Calculated properties

With r2SCAN+rVV10, we obtain for ZnMe2 adsorbed on fluorinated bixbyite In2O3(111), with 10.1 F per nm² (coverage 0.56 per nm², reacted: split into ZnCH3 (on F) and CH3 (on O), 1 Zn-C bond opened) (remark: not checked against measurements; electrons probably enter the slab's conduction band, so it's sensitive to the cell and method; one of several forms of this termination; other products may be lower) a reactive adsorption energy from the gas (negative if exothermic) of -1.78 eV.
Calculations on Sc(MeCp)3 adsorbed on hydroxylated α-Al2O3(0001), with 15.3 bridging OH per nm² (not dissociated, surface concentration 0.73E14 cm-2) with RPBE-D3//r2SCAN+rVV10 (remark: not checked against measurements; partly dissociated, with a bond stretched by over 18%) yield an adsorption energy (negative if bound) of -1.07 eV.
With RPBE//r2SCAN+rVV10, we obtain for the etch step *WCl3 + *Cl → WCl4(g) (the W is an adatom, and takes Cl from the terrace) on W(110) bearing 0.9 terrace Cl per nm² (cell area 1.13 nm²) (remark: not checked against measurements; the open-shell product is less sure) a reaction energy (to the separated products) of 4.10 eV.
With rev-vdW-DF2, we obtain for HF on CO/Ru(0001) at a precoverage of 3.9 CO/nm² (A = 1.02 nm²) a net Bader charge on the adsorbate of -0.02 e, a work function change on adsorption of -0.01 eV and a highest harmonic wavenumber of the adsorbate of 2918 cm-1.
Calculations on a Zn atom (neighbours O at 1.93, 1.97 and 1.99 Å; H at 1.80 Å; nearest metal Zn at 2.98 Å; 1.8 Å from the defect) at an O vacancy holding two H (charge +1; as two H on metals; the missing O was bonded to 2 Ga and 1 Zn; nearest metals Ga at 2.0 Å, Zn at 2.0 Å, Ga at 2.4 Å, Zn at 3.1 Å and Ga at 3.2 Å) in gallium zinc oxide (amorphous, 1 Ga per 1 Zn) with LAK on r2SCAN geometries (remark: a learned potential made the glass; the structure isn't a minimum in HSE06; this form is never the stable one in HSE06) yield a net s spin on the atom (in its PAW sphere) of 0.027 electrons, a net p spin on the atom (in its PAW sphere) of 0.034 electrons and a net d spin on the atom (in its PAW sphere) of 0.021 electrons.
With r2SCAN on r2SCAN+rVV10 geometries, we obtain for a surface Ir atom (bonded to 9 Ir, and to Cl of the adsorbate; 1.2 Å below the adsorbate-free surface's top heavy atom; one of 3 alike) beside reacted GeCl4 (split into ClGe (on Ir) and 3 × Cl (on Ir)) on Ir(111)-(2×2)-O (θ = 1/4, fcc sites) (surface coverage 0.98 nm⁻²) (remark: other products may be lower) a Bader charge of Ir (ground state) of 0.14 e and a Bader charge of Ir (with the core hole, counting its charge) of -0.03 e.
Calculations on gaseous GaMe(OSiMe3)⁺ (singlet, cation of: methyl(trimethylsiloxo)gallium) with ωB97X-D3(BJ) yield a Hirshfeld charge on the Ga atom of 0.91 e, a Hirshfeld charge on the methyl ligand of 0.11 e and a Hirshfeld charge on the trimethylsiloxo ligand of -0.02 e.
With r²SCAN, we obtain for an O atom (bonded to 2 In and 1 Zn; to 3 In and 1 Zn without the defect; 2.08 Å from the defect) at interstitial H (charge -1; as a hydroxyl; nearest metals Ga at 2.4 Å, In at 2.4 Å, Zn at 2.5 Å, Zn at 2.7 Å and In at 3.1 Å) in amorphous phase of In-Ga-Zn-O with 2:2:1 cation stoichiometry (remark: not checked against measurements; a learned potential made the glass; metals trap two of the electrons, and in HSE06 such forms are almost never as stable as charge +1; includes a lasting rearrangement of the glass; without the cell's charged background, about 0.2 eV higher per unit of positive charge; with the core hole its sign may differ) an initial-state O 1s binding-energy shift (relative to its element's mean in the defect-free film) of -0.93 eV and an initial-state O 1s binding-energy shift (relative to the same atom without the defect) of -0.78 eV.
With optB88-vdW//rev-vdW-DF2, we obtain for the elementary step Rh(cyclo[CCHCHCHCH])(C2H4)2(ads) → Rh(C2H4)2(ads) + cyclo[CCHCHCHCH](ads) on the Rh(111) surface (remark: this method puts whole depositions too far uphill) a reaction energy (each species adsorbed separately) of 0.51 eV.
Calculations on the C_N-Vac_O associate in sinoite (Si2N2O) (charge 0, spin 1/2, about C1 symmetry, nucleus: Si with 1 O at 1.63 Å, 2 N at 1.72 Å and 1 C at 1.82 Å, 1.82 Å from the atom with the most spin) with DD-PBE0 on HSE06 geometries yield a net spin on the atom (in its Voronoi cell) of 0.013 electrons.
With r²SCAN, we obtain for interstitial C at the coincidence interface of Si-terminated NiSi2(111) with Si-terminated 3C-SiC(111) (one solute atom per 1.13 nm², matched at 9:13 surface cells, rotated by 13.9°, SiC strained by 2.9% and 2.9%) (remark: this method missed its lab check; an idealized interface, with no sites tried inside the SiC; the conductor would break within itself first; includes a transfer of charge that parted faces wouldn't have) a Rice-Wang change in the work of separation per solute atom (negative if embrittling) (solute on the SiC fracture surface) of -0.62 eV and a change in the work of separation per area (solute on the SiC fracture surface) of -0.09 J/m².
Calculations on a surface F atom (bonded to 2 Ga; 0.5 Å below the surface's top heavy atom; one of 6 alike) of partially F-terminated GaN(0001) (three F to every four top Ga atoms) with r2SCAN on r2SCAN+rVV10 geometries (remark: the slab has an unscreened polarization field) yield a Bader charge of F (ground state) of -0.76 e and a Bader charge of F (with the core hole, counting its charge) of -0.03 e.